Calculated properties

compound, theory, remark, refractive index at 1550 nm
In0.2Ge0.2Se0.6 glass, r2SCAN with HSE06's shift, a learned potential made the glass, 2.858
Ge49S27Se24 glass, r2SCAN with HSE06's shift, a learned potential made the glass, 3.101
amorphous Ge5Se53Te42, r2SCAN with HSE06's shift, a learned potential made the glass, 4.121
amorphous As50P8Te42, r2SCAN with HSE06's shift, a learned potential made the glass, 4.627
Ge8Se36Si14Te42 glass, r2SCAN with HSE06's shift, a learned potential made the glass, 2.980
Ge25Se20Te55 glass, r2SCAN with HSE06's shift, a learned potential made the glass, 3.767
As20Ge44Sb6Se30 glass, r2SCAN with HSE06's shift, a learned potential made the glass, 4.157
amorphous Sb32Ga18Te50, r2SCAN with HSE06's shift, a learned potential made the glass, 4.506